Computed values

Within DFT (r2SCAN), 12R-Ba4ZrRu3O12 is found to have an in-plane (ab) electron effective mass of 3.2 m0 and an effective electron mass in the c direction of 16 m0.

HgNpCl5 (P-1) was studied in r2SCAN+rVV10, where its me* at 13° from the ab-plane normal equals 7.7 m0, its electron effective mass at 13° from [110] equals 26 m0 and its conduction-band effective mass 23° off the bc-plane normal equals 44 m0.

Within DFT (r2SCAN), Ca3Ag2Ga9 (Immm) is found to have an elastic stiffness C11 of 126 GPa, an elastic stiffness C12 of 52.3 GPa, an elastic stiffness C13 of 34.1 GPa, an elastic stiffness C22 of 113 GPa, an elastic stiffness C23 of 31.5 GPa and an elastic stiffness C33 of 124 GPa.

Within DFT (r2SCAN), orthorhombic MnNiGe is found to have a shear elastic modulus of 52.7 GPa, a tensile modulus of 138 GPa, a Poisson's ratio ν of 0.31, a calculated density of 7.83 g/cm^3, a bulk modulus under hydrostatic loading of 117 GPa and an elastic anisotropy (universal index) of 0.52.

Within DFT (r2SCAN), SrPtZnGa (R3m) is found to have a number of 5d electrons per platinum atom in filled states of 9.2, an occupied Pt 5d band centre relative to EF of -3.53 eV, a number of 3d electrons per zinc atom in filled states of 10, an occupied Zn 3d band centre relative to EF of -7.57 eV, a number of 4s electrons per gallium atom in filled states of 1.4 and an occupied Ga 4s band centre relative to EF of -6.91 eV.

Rb3Ca2Cl7 (I4/mmm) was studied in r2SCAN+rVV10, where its EFG tensor eigenvalue Vzz for Ca equals -0.41 ×10²¹ V/m², its asymmetry parameter η of the Ca EFG tensor equals 0.00, its magnitude of e²qQ/h at the Ca site equals 0.401 MHz and its highest zero-field quadrupole resonance frequency of the Ca nuclei equals 0.086 MHz.

Within DFT (r2SCAN), ordered Hf1.5Ti1.5In (Pmmm) is found to have a mean net atomic charge of Hf from Bader analysis of 0.35 e, a mean net atomic charge of Ti from Bader analysis of 0.60 e and a mean net atomic charge of In from Bader analysis of -1.43 e.

Ni7Pt4Ge (Cm) was studied in DFT (r2SCAN), where its volume per atom equals 13 Å³/atom.